Computed values

tetragonal FeGa2Ir4Zn [P4/mmm] was studied in r2SCAN, where its longitudinal speed of sound in a polycrystal equals 5.015 km/s, its transverse speed of sound in a polycrystal equals 2.625 km/s and its elastic Debye temperature equals 366.0 K.

rock salt lead monoselenide [Fm-3m] was studied in r2SCAN+rVV10, where its longitudinal speed of sound in a polycrystal equals 3.403 km/s, its transverse speed of sound in a polycrystal equals 1.929 km/s and its elastic Debye temperature equals 208.0 K. In the lab, it shows a longitudinal speed of sound of 3220 m/s (NaCl type), a transverse speed of sound of 1750 m/s, or 1.75 km/s (300 K, ultrasonic pulse-echo) and a Debye temperature of 156 K (0 K).